[PET-OMAD-S (machine-learned potential)] GaPd₅Y (#123): minimum optical phonon frequency ω_min at the Γ point (imaginary modes negative) = 91.34 cm⁻¹
[r²SCAN] Mg₂BaAsSb (#156): atomic volume = 29.7 Å^3/atom
[AM05] MgBi2O6 (C2/m): E_form = -0.96 eV per atom
[LDA] AgCo₂Sc (#123): electronic DOS in a window of about ±0.2 eV centered on the Fermi energy = 1.050 states/eV per atom, mean Fermi speed = 2.248 10⁵ m/s, spin polarization near the Fermi level = -77.57 %, largest atomic spin magnetic moment = 0.927 Bohr magnetons
[PBEsol] RuLaAs₂ (#166) (remark: without LO-TO splitting): highest optical phonon frequency at Γ = 226 cm⁻¹
[r²SCAN] ZnMg₆O₇ (#166), under 8 GPa: atomic volume = 8.9 Å^3/atom
[PBEsol] SnZnCa (#186), under 1 GPa: electronic DOS in a window of about ±0.2 eV centered on the Fermi energy = 0.120 states/eV per atom
[PBEsol] WZr₂Ge₂Si₄ (#21): E_form = -0.50 eV per atom
[WC] In₂AuPt₅ (#139) (remark: doubtful: the average over energy may be far from the value at the Fermi level itself, and can even change the other way): electronic DOS in a window of about ±0.2 eV centered on the Fermi energy = 0.557 states/eV per atom
[PET-MAD-S 1.6 (machine-learned potential)] černýite (SnCdCu₂S₄), under 1.5 GPa (remark: without LO-TO splitting): highest optical phonon frequency at Γ = 341 cm⁻¹
[r2SCANh] Sn3GeO8 (Pmmm): calculated E_g = 2.52 eV
[HSE06] Ag₂Zn₂Ca (#139): electronic DOS in a window of about ±0.2 eV centered on the Fermi energy = 0.363 states/eV per atom
[HSE06] PdRuGe₂ (#123): E_form = -0.30 eV per atom
[PBEsol] BC8 Si, +2.4% axial strain in the [111] direction: strain energy E_s = 5.040 meV/atom, σ (uniaxial, tension positive) = 3.750 GPa
[r²SCAN] CuBaAs₂ (#166): product of resistivity and electron mean free path along the c direction = 23.40 10⁻¹⁶ Ω m²
[r2SCAN+D3(BJ)-ATM] CuBa₂O₂F (#166), (0001) plane strained biaxially by +2%: static k value = 11.8
[r2SCAN0] Mg2Ag2Ga2Se3S3 (P1): atomic volume = 23.5 Å^3/atom
[OFR2] PtSiS (Pca21): atomic volume = 16.2 Å^3/atom
[LDA] BiCaN (#59): minimum optical phonon frequency ω_min at the Γ point (imaginary modes negative) = 57.12 cm⁻¹
[r²SCAN] Y₂La₂O₄TeSe (#38), (001) plane strained biaxially by +2%: length of lattice vector a = 5.734 angstrom, unit-cell parameter b = 5.734 angstrom, c-axis lattice parameter = 12.52 angstrom, volumetric mass density = 5.857 g cm⁻³, average nearest-neighbor distance = 2.526 angstrom, shortest bond length from Y to its first coordination sphere = 2.259 angstrom
[SCAN+rVV10] Ca₂SeF₂ (#164): atomic volume = 18.3 Å^3/atom
[HSE06] InAl2NAs2 (Imm2), -2.25% biaxial strain in the (100) plane (remark: without LO-TO splitting): highest optical phonon frequency at Γ = 761 cm⁻¹
[HISS] TiHf₂Hg (#123): atomic volume = 20.4 Å^3/atom
[PBEsol] Ga₂NiY (#166): minimum optical phonon frequency ω_min at the Γ point (imaginary modes negative) = 117.4 cm⁻¹, phonon-limited basal-plane resistivity at room temperature = 18.35 μΩ·cm, c-axis ρ_e-ph at room temperature = 56.00 μΩ·cm, electron-phonon coupling strength λ = 0.403, electron MFP at room temperature = 6.644 nm
[r²SCAN] NbAuLi (Cmme), at 3 GPa: longest Nb–X distance (X = first-shell neighbor) = 3.023 angstrom, relative volume variation = -5.191 %
[PBEsol+D3] Cs₂GeCl₅I (#107): E_form = -1.56 eV per atom
[PBEsol] KNaLi2Be4P4 (C2/m): shear sound speed (polycrystalline) = 4.394 km/s, Θ_D (elastic) = 573.3 K
[LDA] ZnAgSc₄ (#123): atomic volume = 19.6 Å^3/atom
[PBEsol] Cu₂AuPtPd (#8), under 10 GPa (remark: without LO-TO splitting): highest optical phonon frequency at Γ = 237 cm⁻¹
[r²SCAN] AlPtMo₃Nb₃ (#146): atomic volume = 16.3 Å^3/atom
[RS-DDH] WSTe (#160), under 3 GPa: calculated E_g = 0.81 eV
[r²SCAN] CrTi₂N (#166), lattice parameters set to Zr₂CrN values (remark: without LO-TO splitting): highest optical phonon frequency at Γ = 449 cm⁻¹